First-principles data

## Fe5Ir [C2/m, monoclinic]
optB86b-vdW results
magnetization M: 2.21 Bohr magnetons per atom

## FeMnNi10 [C2/m, monoclinic]
HSE06 results
magnetization M: 1.28 Bohr magnetons per atom

## Sc2MnAuC [P4/mmm], at 4 GPa
PBEsol+SOC results
remark: not the ground state
magnetization M: 0.43 Bohr magnetons per atom

## CoNbSi2Ti [I-4m2, tetragonal]
r2SCAN results
magnetization M: 0.49 Bohr magnetons per atom

## Cu3Ni3Pt2 [Fmmm, orthorhombic]
WC results
magnetization M: 0.00 Bohr magnetons per atom

## VTl2F4 [I4/mmm]
HSE06 results
magnetization M: 0.43 Bohr magnetons per atom

## CrFe2NSc [P4/mmm, tetragonal]
LDA results
magnetization M: 0.00 Bohr magnetons per atom

## Ag4BNi2Ti2 [I4/mmm, tetragonal], on the lattice of Ti2Rh4Ni2B
rMS-RPBEl results
magnetization M: 0.40 Bohr magnetons per atom

## F6Ga2MoNa [Fm-3m, cubic]
HSE06 results
magnetization M: 0.30 Bohr magnetons per atom

## CoCu5 [P2/m, monoclinic]
r²SCAN+rVV10 results
magnetization M: 0.30 Bohr magnetons per atom

## CuSiO3 (copper metasilicate) [Pmma, orthorhombic], +3% uniaxial strain along [010]
rMS-RPBEl results
remark: not the ground state
magnetization M: 0.20 Bohr magnetons per atom

## ordered Hf0.5Zr0.5Mn2 [F-43m, cubic], -0.5% uniaxial strain along [110]
TM results
magnetization M: 0.50 Bohr magnetons per atom

## CoNi5 [P-62m, hexagonal]
HSE03 results
remark: doubtful: the run may have ended in a false, metastable or unconverged electronic or spin state
magnetization M: 1.04 Bohr magnetons per atom

## perovskite LaNiO3 [R-3c, rhombohedral]
BLYP results
magnetization M: 0.06 Bohr magnetons per atom

## BiFeO3 (BFO) [R-3c, rhombohedral]
revTPSS results
magnetization M: 0.80 Bohr magnetons per atom
expt.: BiFeO3 (perovskite): saturation moment per atom 0.01 μB (in a saturating field, 5 K, weak ferromagnetism of canted antiferromagnet, epitaxial film, SQUID magnetometry)

## HfS2Te2V [P-3m1, trigonal], on the lattice of HfSnS2Te2
optB88-vdW results
magnetization M: 0.20 Bohr magnetons per atom

## Co4ScZn [F-43m, cubic], +1.5% uniaxial strain along [111]
PBEsol results
magnetization M: 0.74 Bohr magnetons per atom

## Sc3Co2Ga [P4/mmm], -3.6% uniaxial strain along [001], other dimensions held
PBEsol results
magnetization M: 0.11 Bohr magnetons per atom

## CuEu2P2Pd [P-6m2, hexagonal], on the lattice of Ca2PdCuP2
PBEsol results
magnetization M: 2.25 Bohr magnetons per atom

## Al2Co5In [I4/mmm, tetragonal]
r2SCAN results
magnetization M: 0.75 Bohr magnetons per atom

## FePdPtTa [I-4m2, tetragonal]
r2SCAN results
magnetization M: 0.52 Bohr magnetons per atom

## Co3CuTi4 [Pmmm, orthorhombic], +1.5% shear strain between [100] and [010]
r²SCAN+rVV10 results
remark: doubtful
magnetization M: 0.22 Bohr magnetons per atom

## PtNi5 [P-6m2], +0.75% biaxial strain in the (0001) plane
r2SCAN results
magnetization M: 0.68 Bohr magnetons per atom

## Al2Fe5 [R-3m, rhombohedral]
r2SCAN results
magnetization M: 1.74 Bohr magnetons per atom